Computed values

At the r²SCAN+rVV10 level, polar orthorhombic (Pca21) ZrO2 with Tm on 6.25% of the cation sites and compensating vacancies on 1.56% of the O sites (stress-free, one quasi-random Zr30Tm2O63 cell, single domain, axis 1 the long one and 3 along the polarization as counted from fluorite) (remark: not checked against measurements) shows a stiffness coefficient C44 of 82 GPa, a stiffness coefficient C55 of 78 GPa and a stiffness coefficient C66 of 112 GPa.
According to DFT (LDA), Al- and Cl-doped o-ZrO$_{2}$ (Pca2₁), Al on 3.12% of cation sites and Cl on 1.56% of anion sites (stress-free, one quasi-random Zr31AlO63Cl cell, single domain, axis 1 the long one and 3 along the polarization as counted from fluorite) (remark: not checked against measurements) has a stiffness coefficient C44 of 85 GPa, a stiffness coefficient C55 of 84 GPa and a stiffness coefficient C66 of 121 GPa.
According to DFT-PBEsol, ZrO$_{2}$:Sn (Pca2₁, Sn on 6.25% of cation sites) ((111) film at +2% biaxial strain, one quasi-random Zr30Sn2O64 cell, single domain, axis 1 the long one and 3 along the polarization as counted from fluorite) (remark: not checked against measurements) has a stiffness coefficient C44 of 76 GPa, a stiffness coefficient C55 of 55 GPa and a stiffness coefficient C66 of 97 GPa.
According to DFT-PBEsol, polar orthorhombic (Pca21) Hf$_{0.25}$Zr$_{0.75}$O$_{2}$ with Al on 6.25% of the cation sites and compensating vacancies on 1.56% of the O sites (stress-free, one quasi-random Zr23Hf7Al2O63 cell, single domain, axis 1 the long one and 3 along the polarization as counted from fluorite) (remark: not checked against measurements) has a stiffness coefficient C44 of 63 GPa, a stiffness coefficient C55 of 47 GPa and a stiffness coefficient C66 of 92 GPa.
At the DFT (LDA) level, Ga- and F-doped o-Hf$_{0.5}$Zr$_{0.5}$O$_{2}$ (Pca2₁), Ga on 3.12% of cation sites and F on 1.56% of anion sites (stress-free, one quasi-random Zr16Hf15GaO63F cell, single domain, axis 1 the long one and 3 along the polarization as counted from fluorite) (remark: not checked against measurements) shows a stiffness coefficient C44 of 84 GPa, a stiffness coefficient C55 of 90 GPa and a stiffness coefficient C66 of 130 GPa.
According to hybrid DFT (HSE06), polar orthorhombic (Pca21) Hf0.5Zr0.5O2 with Ba on 6.25% of the cation sites and W on 6.25% of the cation sites (stress-free, one quasi-random Hf14Zr14Ba2W2O64 cell, single domain, axis 1 the long one and 3 along the polarization as counted from fluorite) (remark: not checked against measurements) has a stiffness coefficient C44 of 69 GPa, a stiffness coefficient C55 of 43 GPa and a stiffness coefficient C66 of 76 GPa.
According to r²SCAN+rVV10, Si,Sn-codoped polar orthorhombic HfO$_{2}$ (Pca2₁) with 6.25% Si and 6.25% Sn on the cation sites (stress-free, one quasi-random Hf28Si2Sn2O64 cell, single domain, axis 1 the long one and 3 along the polarization as counted from fluorite) (remark: not checked against measurements; the polar phase is strongly distorted) has a stiffness coefficient C44 of 80 GPa, a stiffness coefficient C55 of 26 GPa and a stiffness coefficient C66 of 84 GPa.
At the DFT-PBEsol level, polar orthorhombic (Pca21) HfO2 with Al on 6.25% of the cation sites, Gd on 6.25% of the cation sites and compensating vacancies on 3.12% of the O sites (stress-free, one quasi-random Hf28Al2Gd2O62 cell, single domain, axis 1 the long one and 3 along the polarization as counted from fluorite) (remark: not checked against measurements; the polar phase is strongly distorted) shows a stiffness coefficient C44 of 58 GPa, a stiffness coefficient C55 of 5 GPa and a stiffness coefficient C66 of 69 GPa.
At the DFT-PBEsol level, S-for-anion substituted Pca21 HfO$_{2}$, 1.56% of the anion sites (stress-free, Hf32O63S cell, single domain, axis 1 the long one and 3 along the polarization as counted from fluorite) (remark: not checked against measurements) shows a stiffness coefficient C44 of 88 GPa, a stiffness coefficient C55 of 92 GPa and a stiffness coefficient C66 of 130 GPa.
According to DFT-PBEsol, polar orthorhombic (Pca21) ZrO2 with Ho on 12.5% of the cation sites and compensating vacancies on 3.12% of the O sites (stress-free, one quasi-random Zr28Ho4O62 cell, single domain, axis 1 the long one and 3 along the polarization as counted from fluorite) (remark: not checked against measurements; a more distorted form of the stress-free polar phase is lower) has a stiffness coefficient C44 of 67 GPa, a stiffness coefficient C55 of 66 GPa and a stiffness coefficient C66 of 95 GPa.
According to r²SCAN+rVV10, V- and N-doped o-HfO$_{2}$ (Pca2₁), V on 12.5% of cation sites and N on 6.25% of anion sites (stress-free, one quasi-random Hf28V4O60N4 cell, single domain, axis 1 the long one and 3 along the polarization as counted from fluorite) (remark: not checked against measurements) has a stiffness coefficient C44 of 83 GPa, a stiffness coefficient C55 of 49 GPa and a stiffness coefficient C66 of 96 GPa.
At the DFT (LDA) level, polar orthorhombic (Pca21) Hf0.5Zr0.5O2 with Mg on 3.12% of the cation sites, compensating vacancies on 1.56% of the O sites and uncompensated vacancies on 1.56% of the O sites (stress-free, one quasi-random Zr16Hf15MgO62 cell, single domain, axis 1 the long one and 3 along the polarization as counted from fluorite) (remark: not checked against measurements) shows a stiffness coefficient C44 of 81 GPa, a stiffness coefficient C55 of 85 GPa and a stiffness coefficient C66 of 123 GPa.
According to DFT (LDA), Zn,W-codoped polar orthorhombic ZrO$_{2}$ (Pca2₁) with 6.25% Zn and 6.25% W on the cation sites (stress-free, one quasi-random Zr28Zn2W2O64 cell, single domain, axis 1 the long one and 3 along the polarization as counted from fluorite) (remark: not checked against measurements) has a stiffness coefficient C44 of 78 GPa, a stiffness coefficient C55 of 82 GPa and a stiffness coefficient C66 of 106 GPa.
At the r²SCAN+rVV10 level, Sc,Mo-codoped polar orthorhombic ZrO$_{2}$ (Pca2₁) with 12.5% Sc and 6.25% Mo on the cation sites (stress-free, one quasi-random Zr26Sc4Mo2O64 cell, single domain, axis 1 the long one and 3 along the polarization as counted from fluorite) (remark: not checked against measurements) shows a stiffness coefficient C44 of 81 GPa, a stiffness coefficient C55 of 72 GPa and a stiffness coefficient C66 of 109 GPa.
According to r²SCAN+rVV10, polar orthorhombic (Pca21) Hf0.75Zr0.25O2 with Ga on 12.5% of the cation sites and compensating vacancies on 3.12% of the O sites (stress-free, one quasi-random Hf21Zr7Ga4O62 cell, single domain, axis 1 the long one and 3 along the polarization as counted from fluorite) (remark: not checked against measurements) has a stiffness coefficient C44 of 73 GPa, a stiffness coefficient C55 of 59 GPa and a stiffness coefficient C66 of 86 GPa.
At the r²SCAN+rVV10 level, polar orthorhombic (Pca21) Hf$_{0.5}$Zr$_{0.5}$O$_{2}$ with Ba on 6.25% of the cation sites and compensating vacancies on 3.12% of the O sites ((001) film at 0% biaxial strain, one quasi-random Hf15Zr15Ba2O62 cell, single domain, axis 1 the long one and 3 along the polarization as counted from fluorite) (remark: not checked against measurements) shows a stiffness coefficient C44 of 87 GPa, a stiffness coefficient C55 of 80 GPa and a stiffness coefficient C66 of 105 GPa.
At the r²SCAN+rVV10 level, polar orthorhombic (Pca21) Hf0.5Zr0.5O2 with Ba on 3.12% of the cation sites and Ta on 6.25% of the cation sites (stress-free, one quasi-random Zr15Hf14Ta2BaO64 cell, single domain, axis 1 the long one and 3 along the polarization as counted from fluorite) (remark: not checked against measurements) shows a stiffness coefficient C44 of 88 GPa, a stiffness coefficient C55 of 89 GPa and a stiffness coefficient C66 of 125 GPa.
At the DFT (LDA) level, C-substituted o-Hf$_{0.5}$Zr$_{0.5}$O$_{2}$ (Pca2₁, polar) with C on 1.56% of anion sites and compensating vacancies on 1.56% of O sites (stress-free, one quasi-random Hf16Zr16CO62 cell, single domain, axis 1 the long one and 3 along the polarization as counted from fluorite) (remark: not checked against measurements) shows a stiffness coefficient C44 of 82 GPa, a stiffness coefficient C55 of 85 GPa and a stiffness coefficient C66 of 118 GPa.
According to DFT (r2SCAN), polar orthorhombic (Pca21) ZrO2 with Mg on 6.25% of the cation sites and Mo on 6.25% of the cation sites (stress-free, one quasi-random Zr28Mg2Mo2O64 cell, single domain, axis 1 the long one and 3 along the polarization as counted from fluorite) (remark: not checked against measurements) has a stiffness coefficient C44 of 77 GPa, a stiffness coefficient C55 of 63 GPa and a stiffness coefficient C66 of 101 GPa.
According to hybrid DFT (HSE06), polar orthorhombic (Pca21) Hf0.5Zr0.5O2 with La on 12.5% of the cation sites and Mo on 6.25% of the cation sites (stress-free, one quasi-random Hf13Zr13La4Mo2O64 cell, single domain, axis 1 the long one and 3 along the polarization as counted from fluorite) (remark: not checked against measurements; the polar phase is strongly distorted) has a stiffness coefficient C44 of 63 GPa, a stiffness coefficient C55 of 27 GPa and a stiffness coefficient C66 of 75 GPa.